Calculated properties

harmonic transition-state theory on RPBE//rev-vdW-DF2 predicts that MoI4* dissociation into MoI3* and I* on the Si-terminated (112) surface of tetragonal MoSi2 with 19.4 preadsorbed Mo atoms per nm² (slab area 1.24 × 10⁻¹⁴ cm² per cell) (remark: the surface itself rearranges; the layer rearranges into a lower form than its reference; an adsorbed state may be short-lived; it may split as it lands; the barrier may be too high, as the path starts above the reactants' lowest state; only an estimate, as no saddle converged; may be too fast, as any rise to the separated fragments isn't counted; further bonds break past the saddle) has a log₁₀ of the forward rate constant k_f (s⁻¹) at 200 °C of 6.2, a log₁₀ of the forward rate constant k_f (s⁻¹) at 300 °C of 7.4 and a log₁₀ of the forward rate constant k_f (s⁻¹) at 400 °C of 8.2.
HSE06 on r2SCAN geometries predicts that an O atom (bonded to 1 In and 2 Ga at 1.81 to 2.28 Å) in amorphous oxide of In and Ga in the atomic ratio 1:5 (pristine, quenched model 3) (remark: such values missed their lab check; a learned potential made the glass; the sign means little, as η is near 1) has a nuclear quadrupole coupling constant C_Q of ¹⁷O of 5.53 MHz.
HSE06 ΔSCF on r2SCAN+rVV10 geometries predicts that a C atom (in C6H18N3Sn; bonded to 3 H and N; one of 6 alike) of the adsorbed product of the step Si-H* + Sn(NMe2)4 → Si-Sn(NMe2)3* + HNMe2 on Si0.5Ge0.5(100)-(2×1), with one H on each dimer atom (coverage 0.82 per nm²) (remark: its lab check passed, but had no case like this; one random arrangement of the alloy; the product may have lower forms) has a BE(C 1s) relative to E_vac of the surface prior to adsorption (single-line experimental calibration) of 289.81 eV.
HSE06//r2SCAN+rVV10 predicts that initially bare α-quartz SiO2(0001), closed by siloxane bridges, after replacing 3.5 O per nm² by S (1.44 nm² cell) has a ΔE_vac vs. the unmodified surface (referenced to the potential deep in the slab) of -0.06 eV.
r2SCAN+rVV10//rev-vdW-DF2 predicts that the reaction Ni(CH3CH(CH3)NC(CH3)NC(CH3)CH3)(iPr-amd)* → Ni(iPr-amd)* + CH3CH(CH3)NC(CH3)NC(CH3)CH3* on Al-terminated Ni2Al3(10-11) (iPr-amd: N,N'-diisopropylacetamidinate) (remark: the same calculation in rev-vdW-DF2 missed its lab check; the saddle has no imaginary mode on a rigid slab) has an activation energy from the adsorbed reactant of 0.55 eV.
HSE06-D3(BJ)//r2SCAN+rVV10 gives the reaction O-H* + GeF4 → O-GeF3* + HF (first ligand exchange) on monoclinic HfO2(-111) bearing 2.3 terminal OH and 2.3 bridging OH per nm² (hydroxylated) (simulation box cross-sectional area: 1.31 nm2) (remark: r2SCAN+rVV10 missed its lab check on barriers; other bonds change too) a forward barrier from the adsorbed state of 1.02 eV and an effective activation barrier E_eff (maximum height of any state above any preceding state, desorption included) of 1.02 eV.
r2SCAN meta-GGA predicts that an H atom (of a hydroxyl; nearest O at 1.006 and 1.57 Å; its O has Zn at 1.97 Å (which has 4 O), Zn at 2.01 Å (4 O), Zn at 2.06 Å (4 O)) at interstitial H (charge +1; as a hydroxyl; nearest metals Zn at 2.2 Å, Zn at 2.3 Å, Zn at 2.4 Å, Zn at 2.5 Å and Zn at 2.6 Å) in amorphous oxide of In and Zn in the atomic ratio 1:5 (remark: such values missed their lab check, which had only other elements; a learned potential made the glass) has a ²H quadrupolar coupling constant (C_Q) of 0.174 MHz and a quadrupolar asymmetry of 0.07.
optB88-vdW on rev-vdW-DF2 geometries predicts that an ordered monolayer of the thiol C8H18S (R-SH → RS* + ½ H2, R = octyl) on bare WC(0001), ending in W (4.55 molecules per nm², 1 per cell) (remark: not checked against measurements) has a ΔE_rxn per molecule (vs uncoated surface + gas, negative if favourable) of -3.27 eV.